First-principles data

We ran LDA on the V_Cl⁰ defect in a sheet of AlOCl (24-atom cell) and found that its total spin moment m_s of the cell is 1 Bohr magnetons and its max. atomic spin moment m_s is 0.237 Bohr magnetons.

We ran PBEsol+DMFT on the Zr_Ga defect in Cr₂GaC MAX phase (space group P6₃/mmc) (25% Zr) and found that its maximum dynamically screened moment of a d shell in the paramagnetic state is 0.395 Bohr magnetons and its maximum short-time (τ = 0) d-shell moment is 1.959 Bohr magnetons.

When Ni₆ZnCdO₁₄ (space group R3) is calculated with PET-OMAD-S (machine-learned potential), the volume is 10.6 Å³/atom.

When the Bi_Ti defect (next to 3 S and 3 Se) in Ti₂Pt₃S₅Se₅ (space group P1) (1 in 4) is calculated with HSE06+D3(BJ), the theoretical widest DOS gap near the Fermi level E_F is 0.530 eV and the theoretical gap between the highest occupied and lowest unoccupied levels is 0.000 eV.

When In4PSb3 (space group Cm) is calculated with r²SCAN, the a is 7.833 Å, the length of lattice vector b is 4.525 Å, the lattice parameter c is 15.03 Å, the crystal density is 5.417 g/cm3, the average nearest-neighbor distance is 2.729 Å and the average distance from In to its 4 nearest neighbors is 2.774 Å.

We ran r²SCAN on neutral vanadium on the W site in Ta₂V₃W (space group R3̄m) (24-atom cell) and found that its D(E) averaged from about 0.4 eV below to about 0.4 eV above E_F is 0.960 states/eV per atom.

We ran MACE-MPA-0 (machine-learned potential) on NiAu₈ (space group I4/mmm) and found that its E_f is 0.04 eV atom⁻¹.

When W₉Mo₂Si₁₆ (space group P1) (far pair) is calculated with r²SCAN, the shortest Mo–Mo distance is 3.340 Å.

When the Zn_In defect (9-fold site) in La₅In₃O (space group Fmmm) (1 in 12) is calculated with rev-vdW-DF2 (remark: doubtful: the average over energy may be far from the value at the Fermi level itself, and can even change the other way), the D(E) averaged from about 0.4 eV below to about 0.4 eV above E_F is 1.044 states/eV per atom.

When a (100) film of RhPdAs (about 8 Å thick (on the ordered crystal's own axes), with Co for the outermost Rh) is calculated with r²SCAN (remark: doubtful), the E_vac − E_F is 4.79 eV.

When the V_Ga⁰ defect in MoNi₉Ga₂ (space group P4/mmm) (48-atom cell, from the pure elements) is calculated with HSE (remark: doubtful: it includes the strain energy of another functional's geometry), the ΔE_f is 3.61 eV.

When the V_Ag⁰ defect (site 2 of 5) in ordered Ag₃In₀.₂₅Al₀.₇₅ (space group P4/mmm) (32-atom cell) is calculated with HSE (remark: doubtful), the D(E) averaged from about 0.4 eV below to about 0.4 eV above E_F is 0.288 states/eV per atom.

We ran PET-MAD-S 1.6 (machine-learned potential) on Hf₂ZnC(101̄0) surface (space group P6₃/mmc) (5.6 Å film) and found that its surface energy is 2.25 J/m².

When ordered LiBr₀.₅I₀.₅(010) surface (space group Cm) (8.6 Å film) is calculated with GGA-PBEsol, the theoretical band gap E_g is 4.53 eV.

We ran LDA on HfCoGe(001) surface (space group Pnma) (10.7 Å film) and found that its E_vac − E_F is 4.00 eV.

We ran vdW-DF on the (11-20) surface of CaPtP (space group P-6m2) (10.0 Å film) (remark: doubtful) and found that its D(E) averaged from about 0.2 eV below to about 0.2 eV above E_F is 0.403 states/eV per atom.

When the V_Al⁰ defect in SrTiPt₂Al (space group I4̄m2) (25-atom cell, from the pure elements) is calculated with r²SCAN, the ΔE_f is 2.36 eV.

When CoFePd₃Ni₃ (space group P4mm) is calculated with r²SCAN, the D(E) averaged from about 0.4 eV below to about 0.4 eV above E_F is 1.065 states/eV per atom, the near-E_F spin polarization is -72.17 % and the max. atomic spin moment m_s is 3.385 Bohr magnetons.

We ran MACE-MPA-0 (machine-learned potential) on LaYO₂Te (space group I4mm) and found that its volume is 20.8 Å³/atom.

When the Hg_Al defect (site 2 of 2) in Sc₂GaAl₂N₅ (space group R3m) (1 in 8) is calculated with r²SCAN+rVV10, the total spin moment m_s of the cell is 1 Bohr magnetons and the max. atomic spin moment m_s is 0.157 Bohr magnetons.

When Zr₅Cu₂Al (space group C2/m) is calculated with vdW-DF3-opt2, the D(E) averaged from about 0.4 eV below to about 0.4 eV above E_F is 0.878 states/eV per atom.

When AgTeI (space group C2/m) is calculated with HISS+SOC, the theoretical lowest direct band-gap energy E_dir is 1.246 eV.

When the Na_Ba defect in BaMgTe₂O₇ (space group Ama2) (1 in 4) is calculated with r²SCAN, the substitutional energy is 6.03 eV.

When Cu₂SnS₂Se(110) surface (space group Cmc2₁) (11.6 Å film) is calculated with N12-SX, the ionization potential is 5.21 eV.

We ran GGA-PBEsol on Zr₂GeSiO₈ (space group P2/m) and found that its volume is 10.7 Å³/atom.

We ran LDA on UAu₂Sn (space group R3̄m) and found that its D(E) averaged from about 0.4 eV below to about 0.4 eV above E_F is 1.884 states/eV per atom and its max. atomic spin moment m_s is 1.927 Bohr magnetons.

When UPd2Ga (space group Pnma) is calculated with GGA-PBEsol, the D(E) averaged from about 0.4 eV below to about 0.4 eV above E_F is 1.826 states/eV per atom, the near-E_F spin polarization is 67.55 % and the max. atomic spin moment m_s is 1.939 Bohr magnetons.

We ran vdW-DF-C09 on the Se_Pd⁰ defect (site 2 of 3) in Pd₃AgSe₆ (space group R3) (40-atom cell) and found that its D(E) averaged from about 0.4 eV below to about 0.4 eV above E_F is 0.494 states/eV per atom.

When the V_Y⁰ defect in Y₂Fe₂CSi₂ (space group C2/m) (28-atom cell, from the pure elements) is calculated with r²SCAN, the ΔE_f is 4.52 eV.

We ran r²SCAN on the Cu_Ru defect in CaRu₂Zn₂B (space group P4/mmm) (1 in 8) and found that its a is 4.159 Å, its lattice parameter c is 5.443 Å, its doped-site bond distance d_avg, averaged over the 2 nearest neighbours is 2.093 Å and its relative change in mean atomic volume is -0.467 %.

When ordered NiGe₀.₅Si₀.₅(010) surface (space group Pmc2₁) (5.6 Å film) is calculated with MACE-MPA-0 (machine-learned potential), the surface energy is 1.85 J/m².

We ran HSE on PtS₂(001) surface (space group Fd3̄m) (12.5 Å film) and found that its E_vac − E_CBM is 5.23 eV.